Simulation summary

Cs$_{2}$RbNbTe$_{4}$ (space group I-42m) was studied in r²SCAN+rVV10, where its mean Bader basin volume (Cs) equals 41.1 Å³, its mean Bader basin volume (Rb) equals 31.9 Å³, its mean Bader basin volume (Nb) equals 18.6 Å³ and its mean Bader basin volume (Te) equals 56.9 Å³.